With DFT (PBEsol), we obtain for a (100)-oriented slab of CoGeRuSi (~14 Å thick, indexed on the ordered crystal's axes) a workfunction of 4.41 eV.

With DFT (PBEsol), we obtain for CoFe$_5$Pd$_3$Rh (P4mm) (remark: doubtful: it includes the strain energy of another functional's geometry) a mixing energy relative to Fe$_5$Co$_2$Pd$_3$ and Fe$_5$Rh$_2$Pd$_3$ in the P4/mmm structure of 0.140 meV atom⁻¹.

Calculations on the (10$\bar{1}$0) surface plane of Al$_3$Pt$_2$ (P$\bar{3}$m1) (thickness t = 14.6 Å) with PET-MAD-S 1.6 (machine-learned potential) yield a specific surface energy of 2.04 J m-2.

With r2SCAN meta-GGA, we obtain for Al$_5$As$_4$In$_3$P$_4$ (P1) a CBM effective mass of 0.35 m_e.